Task: estimate the rev-vdW-DF2//r2SCAN+rVV10 result for the etch step *Ga + *NH2 + HF(g) + NH3(g) → *Ga-F + NH3(g) + NH3(g) (HF turning NH2 into NH3, with NH3 as the proton's relay) on GaN(10-10) with coadsorbed NH2 (one on each surface Ga) and H (one on each surface N) (periodic slab with a lateral area of 0.99 nm²) (remark: not checked against measurements; a barrierless path may exist; a higher saddle may lie on the way; the saddle covers only a later part of the step).
Answer: activation barrier from an intermediate 0.47 eV, TS energy relative to isolated reactants -1.00 eV and effective activation energy Ea,eff (largest rise from any state to any subsequent state, desorption included) 0.57 eV

Task: estimate the HSE06 on r2SCAN geometries result for decohesion between adjacent (100) planes in tetragonal SnO2 (space group P4_2/mnm) (rutile-type, interlayer spacing 0.53 Å at the cleavage plane, O as the top layer of each surface) (remark: not checked against measurements).
Answer: relaxed work of separation W_sep in the 1×1 surface cell (both surfaces combined) 2.63 J/m²

Task: estimate the HSE06 on r2SCAN+rVV10 geometries result for orthorhombic Pca2_1 ZrO2 with Y and Gd on 3.12% and 3.12% of the cation sites and compensating V_O on 1.56% of the O sites (zero stress, single Zr30YGdO63 SQS cell, homogeneous polarization switching with polar and spacer layers interchanged) (remark: not checked against measurements).
Answer: ΔEsw (switching barrier) 32.5 meV per formula unit

Task: estimate the optB88-vdW on rev-vdW-DF2 geometries result for an ordered monolayer of the carboxylic acid C5H10O2 (R-COOH → RCOO* + H*, R = butyl, H* on a surface anion) on rutile GeO2, clean (110) surface (remark: not checked against measurements; sensitive to the slab's thickness; a small difference, which magnifies errors).
Answer: ΔE_rxn per additional molecule for a coverage change from 2.80 to 3.74 nm⁻² (exothermic if negative) -1.8 eV